First-principles data

formula, space group, case, method, result
In4Ni2Sc3, P-6, -, LDA, N(E) within ~0.4 eV of EF 0.459 states/eV per atom
Hf4AuZnN2, P-6m2, "(11-20) surface, 8.0 Å film", BEEF-vdW, work function Φ 3.59 eV